Simulation summary

Task: estimate the r2SCAN result for CoInAlSe₄ (I4̄).
Answer: net moment 0.4 μB per atom

Q: What does BEEF-vdW give for MgCo₆GaC₂ (Fm3̄m) (uniaxial [111] strain of -1.5%)?
A: The net moment is 0.1 μB per atom.